First-principles data

[r2SCAN+rVV10//rev-vdW-DF2] atomic H adsorbed on Ni-terminated δ-Ni2Si(100) (axes b < a < c) precovered with 3.8 SiCl per nm², 1.05 nm² cell (remark: the same calculation in rev-vdW-DF2 missed its lab check on clean surfaces): E_f [reference species: H₂(g)] = -0.40 eV, change in adsorption energy relative to the clean surface (positive = weaker binding) = -0.06 eV
[r2SCAN+rVV10//rev-vdW-DF2] CHCHCCHC adsorbed on Co/Si-terminated CoSi2(110) (remark: the same calculation in rev-vdW-DF2 missed its lab check): formation energy referenced to gas-phase CH₄ and H₂ = 5.88 eV
[RPBE//rev-vdW-DF2] AlH(N(CH3)2) adsorbed on Al/Cu-terminated θ-CuAl2(101) (remark: the same calculation in rev-vdW-DF2 missed its lab check): E_form using solid Al and CH₄, NH₃ and H₂ gases as references = 1.83 eV
[RPBE//rev-vdW-DF2] CH₃C(O)₂CHC(CH₂)O* on Rh(100) (remark: the same calculation in rev-vdW-DF2 missed its lab check): energy of formation from CH₄(g), H₂O(g) and H₂(g) = 7.52 eV
[rev-vdW-DF2] CH₃O adsorbed on the Ru(101̄5) surface with 1.8 preadsorbed EtCp ligands per nm², 1.69 nm² cell (remark: this method missed its lab check on clean surfaces): energy of formation from CH₄(g), H₂O(g) and H₂(g) = 0.06 eV
[optB88-vdW//rev-vdW-DF2] COOH* on Ir(100) (remark: the same calculation in rev-vdW-DF2 missed its lab check): energy of formation from H₂O(g), CH₄(g) and H₂(g) = 0.75 eV
[HISS] interstitial H near the interface of ZrO2/SiO2 on Si(001), 1.6 Å into the amorphous ZrO2 from interface 3, the second interface of SiO2 with ZrO2, bonded to 1 O at charge +1, bonded to 2 Zr at charge -1, Fermi level at the VBM of Si, against H2 molecules (remark: one site in one model; its depth differs with its charge; not checked against measurements): E^f (q = -1) = 1.59 eV
[rev-vdW-DF2] O* on F-precovered, Si-terminated tetragonal WSi₂(112) (9.6 F/nm²), 1.24 nm² cell (remark: this method missed its lab check on clean surfaces; the surface itself rearranges; may include a further rebuilding of the surface): formation energy referenced to gas-phase H₂O and H₂ = -1.35 eV, change in adsorption energy relative to the clean surface (positive = weaker binding) = -0.40 eV